Computed values

Crystal, Symmetry, Case, Theory, Remark, Result
ordered W0.5Mo0.5, "Cmmm, orthorhombic", +1.5% biaxial strain parallel to (010), LDA, -, "density of states within about 0.2 eV of the Fermi level 0.547 states/eV per atom; mean Fermi velocity 8.080 10⁵ m/s; mean in-plane stress, positive in tension 7.466 GPa"
W2MoTiSi5, "Cm, monoclinic", -, PBEsol, "doubtful: the average over energy may be far from the value at the Fermi level itself, and can even change the other way", density of states within about 0.2 eV of the Fermi level 0.177 states/eV per atom
Si2GeSn, R3m, -1% uniaxial strain along [11-20], LDA, -, density of states within about 0.2 eV of the Fermi level 0.079 states/eV per atom
Pb5C3Ge2, P3m1, at 0.5 GPa, LDA, -, density of states within about 0.2 eV of the Fermi level 0.218 states/eV per atom
CoNi3Al4, "P4/mmm, tetragonal", at a pressure of 3 GPa, LDA, -, density of states within about 0.2 eV of the Fermi level 0.457 states/eV per atom
ordered Ba0.5Ca0.5NbO3, "P4/mmm, tetragonal", at a pressure of 10 GPa, r2SCAN, -, density of states within about 0.2 eV of the Fermi level 0.237 states/eV per atom
WRhCd2, "Fm-3m, cubic", -, r2SCAN, -, density of states within about 0.2 eV of the Fermi level 1.985 states/eV per atom; mean Fermi velocity 1.497 10⁵ m/s
Cd2Sn2SeTe3, P4/mmm, -, WC, -, density of states within about 0.2 eV of the Fermi level 0.205 states/eV per atom
delafossite PtCoO2, -, -, r2SCAN+rVV10, doubtful, density of states within about 0.2 eV of the Fermi level 0.125 states/eV per atom
rock-salt HfC, Fm-3m, -, LDA, -, density of states within about 0.2 eV of the Fermi level 0.147 states/eV per atom
CuIn2GeO6, "P-6m2, hexagonal", +1.2% biaxial strain parallel to (0001), PBEsol, -, "density of states within about 0.2 eV of the Fermi level 0.132 states/eV per atom; spin polarisation near the Fermi level 19.81 %; largest spin moment on one atom 0.617 μB; energy relative to the unstrained cell 1.940 meV/atom; mean in-plane stress, positive in tension 2.390 GPa"
PbBi, "P4/mmm, tetragonal", "(110) in-plane biaxial strain of -3%, no out-of-plane cell relaxation", PBEsol, -, "density of states within about 0.2 eV of the Fermi level 0.499 states/eV per atom; mean Fermi velocity 11.76 10⁵ m/s; mean in-plane stress, positive in tension -3.872 GPa"